Relaxed structures from a DFT study of Be on Sc's site in ScAl7N8 (Cm)

They can include metastable forms and reference structures, such as a clean host or a free molecule. Learned potentials proposed many of the starting structures, and made any amorphous part.

A periodic cell (Al28BeN32Sc3, charge +1), relaxed in HSE06 with forces of up to 0.15 eV/Å left:
64
Lattice="-5.0116 6.3218 5.4805 5.0116 6.3218 -5.4805 -5.0257 6.3218 -5.484" pbc="T T T"
Al 0.021 11.102 -8.277
N -0.618 9.522 -7.458
Al -2.51 9.499 -7.333
Al -2.448 12.643 -7.306
N -0.53 12.643 -7.29
Al -2.513 15.789 -7.331
N -2.85 6.321 -5.482
Al -0.003 6.321 -5.451
N 1.929 6.321 -5.452
Al -4.989 9.41 -5.476
N -3.029 9.494 -5.472
Sc -0.021 9.502 -5.499
N 2.058 9.468 -5.476
N -2.977 12.643 -5.48
N -3.028 15.792 -5.471
Al -4.987 15.877 -5.478
Be 4.591 6.333 -5.387
N -5.551 7.798 -4.619
Al 2.565 7.894 -4.555
N -5.548 17.493 -4.624
N -0.611 7.822 -4.517
Al -2.501 7.928 -4.521
N -5.59 10.924 -4.507
Al -2.47 11.088 -4.538
N -0.579 11.162 -4.455
Al -2.467 14.195 -4.537
N -5.586 14.363 -4.508
Al -4.995 7.865 -2.795
N -3.084 4.726 -2.724
Al 0.031 4.763 -2.748
N 1.953 4.76 -2.747
N -3.086 7.915 -2.724
Al 0.03 7.88 -2.747
N 1.951 7.884 -2.746
Al -4.993 11.021 -2.745
N -3.051 11.061 -2.708
Al 0.031 11.065 -2.692
N -3.045 14.221 -2.706
Al -4.991 14.263 -2.745
N -5.633 9.444 -1.973
N -0.613 6.321 -1.937
Al -7.456 12.643 -1.868
Al -2.432 3.172 -1.817
N -0.518 3.171 -1.828
Al -2.503 6.321 -1.849
Al -2.435 9.468 -1.819
N -0.522 9.472 -1.83
N -5.534 12.643 -1.84
Al -2.608 12.637 -1.778
N -0.534 12.645 -1.729
Al -4.971 6.321 0.04
N -3.003 6.321 0.022
Sc -0.026 6.321 0.004
Sc -5.032 9.46 -0.017
N -2.953 9.497 0.005
Al -2.459 4.711 0.942
Al -2.456 7.933 0.941
Al -2.446 11.072 0.924
N -5.588 7.799 1.03
Al -7.511 11.037 0.959
N -5.621 11.141 0.964
N -3.069 4.756 2.766
Al -4.967 7.899 2.794
N -3.061 7.89 2.764

A periodic cell (Al28BeN32Sc3, charge +1, net moment 2 μB), relaxed in DD-RSH-CAM with forces of up to 0.11 eV/Å left:
64
Lattice="-5.0116 6.3218 5.4805 5.0116 6.3218 -5.4805 -5.0257 6.3218 -5.484" pbc="T T T"
Al 0.019 11.101 -8.275
N -0.621 9.524 -7.454
Al -2.508 9.5 -7.332
Al -2.445 12.643 -7.306
N -0.529 12.643 -7.289
Al -2.509 15.787 -7.332
Al -4.989 9.407 -5.475
N -3.029 9.493 -5.47
Sc -0.019 9.503 -5.499
N 2.058 9.467 -5.477
N -2.972 12.643 -5.48
N -3.028 15.793 -5.47
Al -4.988 15.88 -5.476
Al -0.005 6.321 -5.44
N 1.931 6.321 -5.449
Be 4.555 6.328 -5.366
N -5.557 7.798 -4.616
N -5.556 17.489 -4.618
N -0.607 7.823 -4.514
Al -2.492 7.931 -4.518
Al 2.563 7.9 -4.549
N -5.59 10.923 -4.512
Al -2.466 11.09 -4.538
N -0.579 11.163 -4.452
Al -2.465 14.195 -4.537
N -5.589 14.364 -4.513
Al -4.994 7.864 -2.795
Al -4.996 11.01 -2.754
Al -4.996 14.276 -2.753
N -3.085 4.726 -2.726
Al 0.03 4.766 -2.745
N 1.948 4.759 -2.743
N -3.086 7.916 -2.726
Al 0.03 7.877 -2.745
N 1.947 7.884 -2.743
N -3.056 11.06 -2.708
Al 0.047 11.05 -2.702
N -3.054 14.225 -2.708
N -5.634 9.44 -1.973
N -0.615 6.321 -1.936
Al -7.442 12.643 -1.878
Al -2.431 3.172 -1.817
N -0.52 3.169 -1.83
Al -2.503 6.321 -1.849
Al -2.432 9.469 -1.818
N -0.521 9.473 -1.831
N -5.521 12.643 -1.84
Al -2.689 12.641 -1.782
N -0.503 12.644 -1.736
Al -4.97 6.321 0.044
N -3.005 6.321 0.022
Sc -0.02 6.321 0.004
Sc -5.031 9.461 -0.019
N -2.954 9.498 0.003
N -7.837 12.643 -0.005
Al -2.452 4.709 0.937
Al -2.452 7.934 0.937
Al -2.448 11.065 0.931
N -5.589 7.8 1.029
Al -7.504 11.034 0.962
N -5.619 11.14 0.967
N -3.063 4.754 2.763
Al -4.958 7.914 2.78
N -3.06 7.89 2.762
